The (110) surface plane of InGaAsSb [P4mm, no. 99] (thickness t = 13.4 Å) was studied in LDA, where its surface formation energy equals 0.35 J m⁻². The (110) surface plane of Hf-Zr-Co compound Hf₂ZrCo₃ [P4/mmm, no. 123] (thickness t = 6.6 Å) was studied in PBEsol, where its magnetization M equals 0.00 μB/atom. Within PBEsol, Sr substituting for K in KNaRu2O6 [C2/c] (1 in 4) (remark: not the ground state; doubtful: two programs disagree under PBEsol) is found to have a total spin moment per cell of 7 μ_B. The (110) surface plane of Ca-Sc-Pd compound CaSc₄Pd₅ [P4/mmm, no. 123] (thickness t = 4.7 Å) was studied in r²SCAN+D3(BJ)-ATM, where its density of states within about 0.2 eV of the Fermi energy equals 0.658 states/eV per atom. Within PBEsol, Ru3CuNiAl5 [Pm] is found to have a density of states within about 0.4 eV of the Fermi energy of 0.293 states/eV per atom. Within TM, the Ta-Pt compound TaPt₈ [I4/mmm, no. 139] is found to have a formation enthalpy of -0.41 eV/atom. Within PBEsol, a tin substitutional (Sn_Cu) in Cu (1 in every 27 substituted) is found to have a density of states within about 0.4 eV of the Fermi energy of 0.314 states/eV per atom. Within r2SCAN, Mg₂MnCoNi₄N₂ [I4/mmm, no. 139] (remark: not the ground state) is found to have a density of states within about 0.4 eV of the Fermi energy of 0.514 states/eV per atom, a spin polarisation near the Fermi level of -22.23 %, a G_H of 79.57 GPa, a mixing enthalpy with respect to P4/mmm MgCoNi₂N and P4/mmm MgMnNi₂N of 5.335 meV per atom, a S-wave velocity of the polycrystalline material of 3.547 km s⁻¹ and an elastic-constant Debye temperature T_D of 527.6 K. Within MACE-MPA-0 (machine-learned potential), neutral antisite mercury on the sulfur sublattice (Hg_S) (next to 1 Cd and 3 Hg) in cadmium mercury sulfide (CdHg₂S₃) [Cm, no. 8] (30-atom host supercell, chemical potentials taken from the elemental phases) is found to have an E_form of 1.59 eV. Within HSE06, the (100) surface plane of D023 MgAg₃ (thickness t = 4.1 Å) is found to have a computed band gap of 0.00 eV. A neutral Se vacancy (next to 2 Cr and 1 Se) in CrAuSe4 [P2/m] (24-atom cell) was studied in r2SCAN, where its mean outward NN displacement Δr around the defect equals 0.004 Å and its max. displacement of host atoms equals 0.423 Å. Y4RuCu2Zn [R-3m] was studied in mBEEF, where its density of states within about 0.4 eV of the Fermi energy equals 0.636 states/eV per atom.